Computed values

* hexagonal Li2Ba2SbBi(11-20) surface [No. 187], 7.4 Å film: DFT-HSE06 average nearest-neighbor distance 2.953 Å, film thickness (nucleus to nucleus) 5.039 Å, minimum nearest-neighbour distance 2.623 Å
* trigonal Sn2Ge4SeTe5 [No. 156], tin-site antimony (SbSn) (3-fold site), 1 in 6: WC (remark: doubtful: it includes the strain energy of another functional's geometry) substitutional energy 1.06 eV
* tetragonal CuIr2O6 [No. 136]: HISS computed E_gap 0.00 eV
* monoclinic Ta2Nb3Ti2C7 [No. 8]: DFT-r2SCAN N(E) within ~0.4 eV of EF 0.319 states/eV per atom
* monoclinic InZnRbAs2(100) surface [No. 12], 13.5 Å film: HISS (remark: doubtful: it includes the strain energy of another functional's geometry) γ_surf 0.40 J/m²
* tetragonal RhNb2(101) surface [No. 140], 6.0 Å film: r2SCAN+SOC work function Φ 4.28 eV
* orthorhombic PdPt2Ge [No. 69], platinum-site iron (FePt) (13-fold site), 1 in 16: HISS N(E) within ~0.4 eV of EF 0.236 states/eV per atom, spin polarization P close to the Fermi level -10.86 %, cell spin magnetic moment 3.424 Bohr magnetons, largest local magnetic moment (spin contribution) 3.510 Bohr magnetons
* monoclinic Nb2SnBaO8 [No. 12]: DFT-PBEsol Debye temperature ΘD from the average sound velocity 290.9 K